{"formula": "a-In–Ga–Zn–O with cation ratio In:Ga:Zn = 5:1:6", "case": "In atom (with a share of the trapped electrons; neighbours O at 2.10, 2.11, 2.23 and 2.25 Å; nearest metal In at 2.88 Å; 2.35 Å from the defect) at an O vacancy holding one H (charge -1; as H on metal; the missing O was bonded to 3 In; nearest metals In at 1.9 Å, In at 2.2 Å, In at 2.4 Å, In at 2.5 Å and Ga at 3.6 Å)", "xc": "DFT (r2SCAN)", "remark": "not checked against measurements; a learned potential made the glass; it may ionize in a larger cell; metals trap two of the electrons, and in HSE06 such forms are almost never as stable as charge +1; includes a lasting rearrangement of the glass; without the cell's charged background, about 0.2 eV higher per unit of positive charge; with the core hole its sign may differ", "In 1s binding energy shift in the initial-state approximation, relative to the In mean in the pristine film [eV]": 0.40, "initial-state chemical shift of the In 1s XPS binding energy from the same atom's defect-free value [eV]": 0.10}
{"formula": "A-type lanthana", "case": "zinc substitutional on lanthanum, net spin 3 μB at charge +2 and 2 μB at charge +1", "xc": "DD-r²SCAN", "remark": "the same atoms are lower as another defect; the spin is unsure; such values missed their lab check", "effective vibrational energy ħΩ of the charge +2 state along the +2/+1 configuration coordinate [meV]": 22, "E(q = +1, R_eq of q = +2) − E(q = +1, R_eq of q = +1) [eV]": 1.16, "S_HR in charge state +1, from the geometry of charge state +2": 39, "effective vibrational energy ħΩ of the charge +1 state along the +2/+1 configuration coordinate [meV]": 25, "free-to-bound emission linewidth at 0 K (electron capture in charge state +2) [eV]": 0.47}
{"formula": "amorphous In-Ga-Zn oxide (In:Ga:Zn = 1:1:2)", "case": "Zn atom (bonded to 4 O; to 5 O without the defect; 2.18 Å from the defect) at an O vacancy holding one H (charge -1; as H on metal; the missing O was bonded to 1 In, 1 Ga and 2 Zn; nearest metals In at 1.7 Å, In at 2.1 Å, Zn at 2.2 Å, Ga at 2.7 Å and Zn at 3.2 Å)", "xc": "DFT (r2SCAN)", "remark": "such values missed their lab check; a learned potential made the glass; metals trap two of the electrons, and in HSE06 such forms are almost never as stable as charge +1; includes a lasting rearrangement of the glass", "⁶⁷Zn NQCC (C_Q) [MHz]": 42.6, "electric field gradient asymmetry parameter": 0.15}
{"formula": "isolated system of one neutral silicon atom and one neutral bismuth atom", "case": "lowest electronic state found, head-on collision, by centre-of-mass energy", "xc": "scalar-relativistic PBE0", "remark": "not checked against measurements; lacks spin-orbit coupling, which matters here", "apsis of the collision at 1 eV [Å]": 1.870, "apsis of the collision at 3 eV [Å]": 1.786, "apsis of the collision at 10 eV [Å]": 1.612, "apsis of the collision at 30 eV [Å]": 1.378, "apsis of the collision at 100 eV [Å]": 1.086}
{"formula": "Co(0001) with adsorbed CHNC", "xc": "optB88-vdW//rev-vdW-DF2", "remark": "the same calculation in rev-vdW-DF2 missed its lab check", "formation energy relative to CH₄(g), NH₃(g) and H₂(g) [eV]": 3.82}
{"formula": "bixbyite In2O3", "sg": "Ia-3", "case": "interstitial F next to interstitial H, in its lowest form at each charge", "xc": "DD-r²SCAN", "remark": "the supercell may bias an open shell's anisotropy; not checked against measurements", "lowest (most negative or least positive) strain derivative of the formation energy among defect orientations, (001) biaxial tension, charge state +1, Fermi level at the valence band maximum [meV/%]": -198, "max. slope of formation energy vs. (001) biaxial tensile strain across orientational variants of the defect, q = +1, E_F = VBM [meV/%]": -68, "strain derivative of the defect formation energy for uniaxial stress along [110] (tensile strain positive), charge state +1, E_F at the VBM, minimum over defect orientations [meV/%]": -82, "max ∂E_form/∂ε for [110] uniaxial stress, tension positive, maximum taken over orientations, charge state q = +1, ε_F = VBM [meV/%]": 7}
{"formula": "the gas-phase dissociative electron attachment e⁻ + Mo(OMe)4 → Mo(OMe)3 + OCH3⁻", "xc": "ωB97M-V//ωB97X-D3(BJ)", "remark": "not checked against measurements; a ground state's spin is unsure", "thermochemical reaction threshold ΔE(0 K) [eV]": 1.68}
{"formula": "reaction Co(acac)2* → Co(acac)* + acac* on Al/Co-terminated CoAl(110) precovered with 5.0 CH3 per nm²", "case": "1.6 nm² cell, acac: acetylacetonate", "xc": "rev-vdW-DF2", "remark": "this method missed its lab check on clean surfaces' barriers; the layer rearranges into a higher form than its reference, and a lower one may exist; the clean surface's value is doubtful; getting through the layer probably has a higher barrier; only an estimate, as no saddle converged; it binds differently on the clean surface", "ΔΔE_TS (covered − clean, each vs. gas phase) [eV]": 0.30}
{"formula": "the reaction CHCHCHCCH* → CHCHCCH* + CH* on Si-terminated IrSi(011) (axes b < a < c)", "xc": "r²SCAN+rVV10//rev-vdW-DF2", "remark": "not checked against measurements", "reaction energy for separately adsorbed reactants and products [eV]": 0.64}
{"formula": "gaseous Mo(SiH3O)2Cl2", "xc": "r²SCAN-D4//ωB97X-D3(BJ)", "remark": "the singlet is spin-contaminated, so the true gap may be twice this", "E_S − E_T [kJ mol⁻¹]": 41.3}
{"formula": "cassiterite (stannic oxide)", "case": "iron substitutional on tin, charge +1, 3 unpaired electrons, no free-carrier scattering, 1e20 defects/cm³", "xc": "HSE06 (partly with r²SCAN force constants) + T-matrix and Boltzmann transport", "remark": "the same calculation in r2SCAN missed its lab check on dopants that give free carriers; the defect's scattering is probably a little low; leaves out scattering by the defect's spin or reorientation; the change in the bonds probably reaches beyond the atoms calculated", "phonon thermal conductivity normal to the c-axis at 300 K [W/(m K)]": 33.3, "lattice thermal conductivity along the c axis at 300 K [W/(m K)]": 47.9}
{"formula": "(0001)-oriented α-Al₂O₃ with its surface hydroxylated to 15.3 bridging OH per nm²", "case": "Al atom (in AlClHO; bonded to O and Cl, and to 3 O of the surface) of the adsorbed product of the step O-AlCl2* + H2O → O-AlCl(OH)* + HCl (earlier: AlCl3 monomer binds at O-H and loses Cl as HCl), coverage 0.73 per nm²", "xc": "HSE06 ΔSCF on r²SCAN+rVV10 geometries", "remark": "its lab check passed, but had no case like this; the product may have lower forms", "aluminum 2p3/2 core-electron binding energy shift (ΔCEBE) from the same level in the substrate [eV]": 0.74}
{"formula": "clean (111) facet of Cu", "case": "reaction [C4H9S]* + Hf(MeCp)2Me(OMe) → Me* + [C4H9S]Hf(MeCp)2(OMe) (Hf(MeCp)2Me(OMe) = methoxo(methyl)bis(methylcyclopentadienyl)hafnium) at a full inhibitor layer of butanethiol (bound by BuSH → C4H9S* + ½ H2; 6.1 per nm²), less one molecule per cell,, 1.48 nm² cell, gas at 10 Pa", "xc": "transition-state theory on rev-vdW-DF2//r²SCAN+rVV10", "remark": "not checked against measurements; from a constrained structure, not a true saddle; with estimated vibrations", "base-10 logarithm of the unimolecular rate constant from the adsorbed state in s⁻¹ at 250 °C": -30.3}
{"formula": "Cu(C₂H₅)* → Cu(C₂H₄)* + H* on the Al-terminated θ-CuAl₂(001) surface", "xc": "rev-vdW-DF2", "remark": "this method puts whole depositions too far uphill", "reaction energy for separately adsorbed reactants and products [eV]": 0.25}
{"formula": "α-quartz silicon dioxide", "case": "copper substitutional on silicon, charge -2, spin 1/2, about C2 symmetry, nucleus: Si with 4 O at 1.55 to 1.65 Å, 3.12 Å from the atom with the most spin, mean of 2 alike", "xc": "PBEsol on HSE06 geometries", "remark": "the isotropic part lacks core polarization", "isotropic HFCC of ²⁹Si [MHz]": 2.83, "²⁹Si anisotropic hyperfine parameter b (with A∥ = a + 2b) [MHz]": 0.73}
{"formula": "monoclinic HfO₂ (P21/c)", "case": "clamped to the polar phase's (101) plane at -2% biaxial strain, in its own lowest orientation", "xc": "r²SCAN+rVV10", "remark": "the monoclinic phase is strongly distorted", "Z*(Hf), mean [e]": 5.23, "Z*(O), mean [e]": -2.61}
{"formula": "gallium(III) nitride", "case": "gallium self-interstitial, net spin 1 μB at charge +2 and 0 μB at charge +1", "xc": "DFT (r2SCAN)", "remark": "one vibration describes it poorly; such barriers missed their lab check, and real ones can be far lower", "Marcus barrier for electron capture in charge state +2 [eV]": 0.00, "classical hole capture barrier at charge +1 from the configuration coordinate diagram [eV]": 0.18, "Marcus barrier for hole capture in charge state +1 [eV]": 0.14}
{"formula": "RuO₄(a) → RuO₃(a) + O(a) on the Ru(0001) surface with a preadsorbed oxygen density of 5.9 atoms/nm²", "case": "1.02 nm² cell", "xc": "optB88-vdW//rev-vdW-DF2", "remark": "the same calculation in rev-vdW-DF2 missed its lab check on clean surfaces' barriers; no saddle was found on the path; the clean surface's value is doubtful", "ΔE_max of the proposed path (covered − clean surface, gas-phase reference) [eV]": 1.13}
{"formula": "4H-silicon carbide", "case": "silicon divacancy, on the quasi-cubic site of Si and the quasi-cubic site of Si, net spin 3 μB at charge -1 and 4 μB at charge -2", "xc": "HISS", "remark": "the same atoms are lower as another defect; the spin is unsure; the pair isn't bound at some charges; such values missed their lab check", "E(q = -1, R_eq of q = -2) − E(q = -1, R_eq of q = -1) [eV]": 0.17}
{"formula": "aqueous Si–N bond cleavage in Si(NH₂)(OH)₂-NHSiH₃ (Si3N4 cluster model) by H2O with the assistance of H₃PO₄", "case": "3 further explicit waters, etchant at 1 mol/L, associative path", "xc": "LC-ωPBE-D3(BJ)/SMD//B3LYP-D4", "remark": "this method missed its lab check", "free energy of the pre-reaction complex with respect to the isolated reactants at 25 °C [kJ mol⁻¹]": -18.6, "Gibbs free energy of the first transition state (Si-O bond formation) relative to the separated reactants at 25 °C [kJ mol⁻¹]": 16.4, "ΔG(INT1, adduct) at 25 °C relative to separated reactants [kJ mol⁻¹]": -10.2, "Gibbs free energy change from the isolated reactants to the second transition state (hydrogen transfer) at 25 °C [kJ mol⁻¹]": -0.4, "G(INT2, adduct) − G(separated reactants) at 25 °C [kJ mol⁻¹]": -3.6, "G(TS3, H transfer) − G(isolated reactants) at 25 °C [kJ mol⁻¹]": -2.4}
{"formula": "a-In–Ga–Zn–O with cation ratio In:Ga:Zn = 1:1:4", "case": "Zn atom (bonded to 4 O and 1 H; to 4 O without the defect; 1.79 Å from the defect) at an O vacancy holding one H (charge -1; as H on metal; the missing O was bonded to 1 In and 3 Zn; nearest metals Ga at 1.5 Å, In at 1.8 Å, Zn at 2.5 Å, Zn at 2.6 Å and Zn at 3.3 Å)", "xc": "LAK on r²SCAN geometries", "remark": "such values missed their lab check; a learned potential made the glass; metals trap two of the electrons, and in HSE06 such forms are almost never as stable as charge +1", "⁶⁷Zn NQCC (C_Q) [MHz]": 13.7}
{"formula": "single H2O inserted as an intact molecule or an OH pair into a low-density (4.75 g/cm³) a-InGaZnO₄ model", "xc": "DD-PBE0", "remark": "a learned potential made the glass; not checked against measurements, and a related check on crystals missed", "standard deviation over sites beside voids of the energy as two hydroxyls less that as the whole molecule [eV]": 0.30}
{"formula": "aqueous complexation reaction [Ga(H₂O)₆]3+ + C₇H₆N₂ = [Ga(C₇H₆N₂)(H₂O)₅]3+ + H₂O", "case": "ligand, in any protonation state: benzimidazole", "xc": "PBE0-D3(BJ)/SMD//B3LYP-D4 with 12 explicit outer waters", "remark": "the same calculation in ωB97M-V/SMD missed its lab check; the method's mean absolute error on like measurements is 2.2 log units", "log10 of the complex formation constant at 25 °C": 2.7}
{"formula": "hexagonal vanadium disilicide", "sg": "P6₂22, no. 180", "case": "self-supporting film (orientation (10-10), thickness 0.74 nm), 11 atomic layers, both faces Si-terminated and cut 0.64 Å above the next Si layer, 300 K, current along [1-210]", "xc": "PBEsol on rescaled r²SCAN geometries", "remark": "not checked against measurements", "ballistic conductance per width G/W at -0.2 eV relative to the Fermi level [G₀/nm]": 3.68, "ballistic conductance per width G/W at -0.1 eV relative to the Fermi level [G₀/nm]": 2.85, "ballistic conductance per width G/W at +0.1 eV relative to the Fermi level [G₀/nm]": 3.11, "ballistic conductance per width G/W at +0.2 eV relative to the Fermi level [G₀/nm]": 3.73}
{"formula": "the reaction C2H5* → C2H4* + H* on Sc/Si-terminated ScSi(010) (axes c < a < b)", "xc": "r²SCAN+rVV10//rev-vdW-DF2", "remark": "the same calculation in rev-vdW-DF2 missed its lab check", "forward activation barrier from the adsorbed reactant [eV]": 0.96}
{"formula": "bare Mo(110)", "case": "tris(tert-butoxy)(hydroxy)silane adsorbed, 1.12 nm² cell", "xc": "rev-vdW-DF2//r²SCAN+rVV10", "remark": "this method missed its lab check on desorption; crowded by its periodic images; the adsorbed molecule has a nearly broken bond", "molecular adsorption energy (negative if bound) [eV]": -1.59}
{"formula": "amorphous In-Ga-Zn oxide (In:Ga:Zn = 2:1:1)", "case": "O atom (bonded to 2 In and 1 Ga; 3.15 Å from the defect) at interstitial H (charge -1; as H on metal; nearest metals Ga at 1.6 Å, Zn at 2.4 Å, In at 2.7 Å, In at 3.3 Å and In at 3.3 Å)", "xc": "LAK on r²SCAN geometries", "remark": "such values missed their lab check; a learned potential made the glass; usually not the lowest form at this charge", "electric quadrupole coupling constant C_Q of the O-17 nucleus [MHz]": 4.86}
{"formula": "substitutional Cl at the O site in a-InGaZnO with In:Ga:Zn = 2:1:2", "case": "at an O site originally bonded to Ga at 1.82 Å, In at 2.17 Å, In at 2.27 Å, In at 2.31 Å, Fermi level at the conduction band minimum, against ½Cl2 and ½O2", "xc": "HSE06 (relaxed in HSE06)", "remark": "a learned potential made the glass; not checked against measurements; one site in one model", "charged-state formation energy (q = +1) [eV]": 2.48, "charged-state formation energy (q = -1) [eV]": 4.51}
{"formula": "RuCl4 adsorbed on Al-terminated RuAl(100)", "xc": "RPBE//rev-vdW-DF2", "remark": "the same calculation in rev-vdW-DF2 missed its lab check on binding energies", "harmonic free energy of adsorption at 10 Pa and 200 °C [eV]": -4.07, "harmonic free energy of adsorption at 10 Pa and 300 °C [eV]": -3.79, "harmonic free energy of adsorption at 10 Pa and 400 °C [eV]": -3.51}
{"formula": "the gas-phase dissociative ionization e⁻ + Mo(C2H4)(CO)3 → Mo(CO)3 + C2H4⁺ + 2 e⁻", "xc": "r²SCAN-D4//ωB97X-D3(BJ)", "remark": "not checked against measurements", "thermochemical reaction threshold ΔE(0 K) [eV]": 11.51}
{"formula": "P42/nmc tetragonal HfO₂, Sc on 6.25% of cation sites, compensating O vacancies on 1.56% of O sites", "case": "stress-free, one quasi-random Hf30Sc2O63 cell", "xc": "DFT (PBEsol)", "remark": "the same calculation in r2SCAN+rVV10 missed its lab check", "energy difference from the polar Pca2_1 phase, E − E(Pca2_1) [meV per formula unit]": 53.5}
{"formula": "fragmentation pathway [ZrCl₄(CO)]⁺ → ZrCl₃(CO) + [Cl]⁺ (gas phase)", "xc": "ωB97M-V//ωB97X-D3(BJ)", "remark": "not checked against measurements", "ΔE_diss(0 K) [eV]": 6.92}